First-principles data

With B2GP-PLYP-D3(BJ)//ωB97X-D3(BJ), we obtain for the gas-phase dissociative ionization e⁻ + SiPhF3 → SiF3⁺ + Ph + 2 e⁻ (remark: not checked against measurements) a thermochemical threshold energy at 0 K of 13.81 eV. With transition-state theory on rev-vdW-DF2//r2SCAN+rVV10, we obtain for the reaction N-H* + MoO2Cl2 → N-MoO2Cl* + HCl at a full inhibitor layer of 2,2,6,6-tetramethyl-3,5-heptanedione (enol) (bound by Hthd + NH2* → C11H19O2* + NH3; 1.7 per nm²) on non-crystalline Si3N4 with 4.3 surface NH2 and 4.3 surface NH per square nanometer (supercell area 1.16 nm², p_gas = 10 Pa) (remark: not checked against measurements; from a constrained structure, not a true saddle; its edge-sharing tetrahedra may be unusually reactive; one patch of a glass that a learned potential made; the slab has a lower form; with estimated vibrations) a Arrhenius activation energy of the reaction from the adsorbed state (400 °C) of 1.74 eV, a log10 of the rate constant of the reaction from the adsorbed state in s⁻¹ (400 °C) of -0.7 and a log10 of the reaction probability per collision (400 °C) of -15.5. With PBE0-D3(BJ) on r2SCAN+rVV10 geometries, we obtain for the reaction Y-O + H2O → Y-OH + H-O of one molecule with one Y-O bond in non-crystalline Y2Si2O7 (at one representative 2.31 Å Y–O bond, attacked Y coordinated by 7 O, leaving O by 1 Si and 2 Y at 87° and 127° to that bond) (remark: a learned potential made the glass) a calculated gap of the cell at Γ (before the molecule comes) of 6.63 eV and a calculated gap of the cell at Γ (with the molecule beside it, before it reacts) of 6.70 eV. Calculations on Al_In at the (110) APB in cubic indium arsenide (F-43m) (after a lateral shift from the ideal structure, charge state 0) with PBEsol on r2SCAN geometries (remark: not checked against measurements; the reference site may not be converged) yield a segregation energy (on the site nearest the fault plane, negative if bound) of 0.191 eV and a segregation energy (on the lowest site near the fault, negative if bound) of 0.052 eV.